Computed values

When gaseous TeMePh (name: methyl(phenyl)tellurium) is calculated with PBE0-D3(BJ)//ωB97X-D3(BJ) (remark: not checked against measurements), the vertical IP is 7.36 eV and the adiabatic ionization energy is 7.32 eV.
When gaseous SnCl3(NHMe) (name: trichloro(methylamido)tin) is calculated with CCSD(T)//ωB97X-D3(BJ) (remark: not checked against measurements), the vertical IP is 9.80 eV, the EA_vert is 0.55 eV, the adiabatic electron affinity is 1.94 eV and the vertical detachment energy (VDE) of the anion is 3.42 eV.
We ran CCSD(T)//ωB97X-D3(BJ) on gaseous SnMe3(OSiH3) (name: trimethyl(siloxo)tin) (remark: not checked against measurements) and found that its vertical IP is 9.87 eV and its adiabatic ionization energy is 9.00 eV.
We ran PBE0-D3(BJ)//ωB97X-D3(BJ) on gaseous Mn(SiH3)(CO)5 (name: pentacarbonyl(silyl)manganese) (remark: not checked against measurements; the double hybrid and the other functionals disagree) and found that its vertical IP is 8.97 eV and its adiabatic ionization energy is 8.59 eV.
When gaseous TiCl3(hmds) (name: (bis(trimethylsilyl)amido)trichlorotitanium) is calculated with B2GP-PLYP-D3(BJ)//ωB97X-D3(BJ) (remark: not checked against measurements), the vertical IP is 9.55 eV, the adiabatic ionization energy is 8.95 eV, the EA_vert is 1.41 eV, the adiabatic electron affinity is 2.15 eV and the vertical detachment energy (VDE) of the anion is 2.65 eV.
When gaseous InMe(NEt2) (name: (diethylamido)(methyl)indium) is calculated with CCSD(T)//ωB97X-D3(BJ) (remark: not checked against measurements), the vertical IP is 7.00 eV, the adiabatic ionization energy is 5.72 eV, the EA_vert is 1.15 eV, the adiabatic electron affinity is 1.67 eV and the vertical detachment energy (VDE) of the anion is 1.94 eV.
When gaseous NiMe2(tmeda) (name: dimethyl(tetramethylethylenediamine)nickel) is calculated with ωB97M-V//ωB97X-D3(BJ) (remark: not checked against measurements), the vertical IP is 5.83 eV, the adiabatic ionization energy is 5.74 eV, the adiabatic EA with the anion optimized to a complex of weakly interacting fragments is 0.19 eV and the vertical detachment energy (VDE) of the anion as a loosely bound fragment complex is 1.88 eV.
When gaseous Ti(NHtBu)(OMe)3 (name: (tert-butylamido)trimethoxotitanium) is calculated with PBE0-D3(BJ)//ωB97X-D3(BJ) (remark: not checked against measurements), the vertical IP is 8.00 eV, the adiabatic ionization energy is 7.21 eV, the adiabatic electron affinity is 0.38 eV and the vertical detachment energy (VDE) of the anion is 1.11 eV.